Computed values

Calculations on tetragonal CsPb (space group I41/acd) with r2SCAN + SOC yield a spin splitting ΔE_VB of 0.00 meV, a k-linear spin-splitting coefficient of the valence band of 0.00 eV Å, a conduction-band spin splitting Δ_c of 0.00 meV and a conduction-band spin-splitting coefficient α of 0.00 eV Å.
With r2SCAN + SOC, we obtain for monoclinic C12H11ClN4O2Pd (space group C2/m) a spin splitting ΔE_VB of 0.00 meV, a k-linear spin-splitting coefficient of the valence band of 0.00 eV Å, a conduction-band spin splitting Δ_c of 0.00 meV and a conduction-band spin-splitting coefficient α of 0.00 eV Å.
Calculations on BaP4O11 (space group P21/c) with r2SCAN + SOC yield a spin splitting ΔE_VB of 0.00 meV, a k-linear spin-splitting coefficient of the valence band of 0.00 eV Å, a conduction-band spin splitting Δ_c of 0.00 meV and a conduction-band spin-splitting coefficient α of 0.00 eV Å.
Calculations on triclinic C10H7N3O (space group P-1) with r2SCAN + SOC yield a spin splitting ΔE_VB of 0.00 meV, a k-linear spin-splitting coefficient of the valence band of 0.00 eV Å, a conduction-band spin splitting Δ_c of 0.00 meV and a conduction-band spin-splitting coefficient α of 0.00 eV Å.
Calculations on tetragonal K7O2Cl3 (space group I4/mmm) with r2SCAN + SOC yield a spin splitting ΔE_VB of 0.00 meV, a k-linear spin-splitting coefficient of the valence band of 0.00 eV Å, a conduction-band spin splitting Δ_c of 0.00 meV and a conduction-band spin-splitting coefficient α of 0.00 eV Å.
Calculations on monoclinic RbSn3Cl7 (space group C2/m) with r2SCAN + SOC yield a spin splitting ΔE_VB of 0.00 meV, a k-linear spin-splitting coefficient of the valence band of 0.00 eV Å, a conduction-band spin splitting Δ_c of 0.00 meV and a conduction-band spin-splitting coefficient α of 0.00 eV Å.
Calculations on trigonal LiCaBiCl6 (space group P-31c) with r2SCAN + SOC yield a spin splitting ΔE_VB of 0.00 meV, a k-linear spin-splitting coefficient of the valence band of 0.00 eV Å, a conduction-band spin splitting Δ_c of 0.00 meV and a conduction-band spin-splitting coefficient α of 0.00 eV Å.
With r2SCAN + SOC, we obtain for orthorhombic strontium chlorite (space group Ccce) a spin splitting ΔE_VB of 0.00 meV, a k-linear spin-splitting coefficient of the valence band of 0.00 eV Å, a conduction-band spin splitting Δ_c of 0.00 meV and a conduction-band spin-splitting coefficient α of 0.00 eV Å.